{"compound": "hexagonal CaAs2O6", "space_group": "P63/mcm, hexagonal", "system": "at 600 kelvin", "method": "r2SCAN", "κ_lat [W/(m·K)]": 8.6, "isotope-pure lattice thermal conductivity (LTC) [W/(m·K)]": 8.6, "κ_lat (grain size 100 nm) [W/(m·K)]": 6.4, "phonon thermal diffusivity D_ph [mm²/s]": 2.7, "volumetric heat capacity at constant volume [MJ/(m³ K)]": 3.22, "heat-capacity-weighted anharmonic linewidth (% of frequency)": 1.9}
{"compound": "rhombohedral Mg3Ni5O8", "space_group": "R-3m, rhombohedral", "system": "at 600 kelvin", "method": "r²SCAN+U", "κ_lat (a axis) [W/(m·K)]": 9.9, "lattice thermal conductivity along the b axis [W/(m·K)]": 9.9, "lattice thermal conductivity along [001] [W/(m·K)]": 9.8}
{"compound": "xenotime-type LuAsO4", "system": "at 300 kelvin", "method": "r2SCAN", "κ_lat (a axis) [W/(m·K)]": 9.7, "lattice thermal conductivity along the b axis [W/(m·K)]": 9.7, "lattice thermal conductivity along [001] [W/(m·K)]": 12}
{"compound": "hexagonal Sr6GaN5", "space_group": "P63/mcm, hexagonal", "system": "at 600 kelvin", "method": "r2SCAN", "κ_lat (a axis) [W/(m·K)]": 1.6, "lattice thermal conductivity along the b axis [W/(m·K)]": 1.6, "lattice thermal conductivity along [001] [W/(m·K)]": 2.2}
{"compound": "GeSi3O8", "space_group": "P3221", "system": "at 600 K", "method": "r2SCAN", "κ_lat [W/(m·K)]": 2.7, "isotope-pure lattice thermal conductivity (LTC) [W/(m·K)]": 2.7, "κ_lat (grain size 100 nm) [W/(m·K)]": 2.3, "phonon thermal diffusivity D_ph [mm²/s]": 0.97, "volumetric heat capacity at constant volume [MJ/(m³ K)]": 2.73, "heat-capacity-weighted anharmonic linewidth (% of frequency)": 4.1}
{"compound": "BaSr2S3", "space_group": "P-3m1", "system": "at 300 K", "method": "r²SCAN+rVV10", "κ_lat [W/(m·K)]": 5.9, "isotope-pure lattice thermal conductivity (LTC) [W/(m·K)]": 5.9, "κ_lat (grain size 100 nm) [W/(m·K)]": 3.5, "phonon thermal diffusivity D_ph [mm²/s]": 4.3, "volumetric heat capacity at constant volume [MJ/(m³ K)]": 1.36, "heat-capacity-weighted anharmonic linewidth (% of frequency)": 1.3}
{"compound": "trigonal CaMn2Sb2", "space_group": "P-3m1, trigonal", "system": "at 300 kelvin", "method": "r²SCAN+rVV10", "κ_lat (a axis) [W/(m·K)]": 6.0, "lattice thermal conductivity along the b axis [W/(m·K)]": 6.0, "lattice thermal conductivity along [001] [W/(m·K)]": 5.4}
{"compound": "tetragonal PtS", "space_group": "P42/m, tetragonal", "system": "at 300 kelvin", "method": "r2SCAN", "κ_lat [W/(m·K)]": 32, "isotope-pure lattice thermal conductivity (LTC) [W/(m·K)]": 35, "κ_lat (grain size 100 nm) [W/(m·K)]": 13, "phonon thermal diffusivity D_ph [mm²/s]": 15, "volumetric heat capacity at constant volume [MJ/(m³ K)]": 2.10, "heat-capacity-weighted anharmonic linewidth (% of frequency)": 0.15}